Simulation summary

| Compound | Symmetry | Method | Total magnetic moment per atom [μB per atom] |
|---|---|---|---|
| La2MnAlO6 | R-3 | PBEsol+U | 0.40 |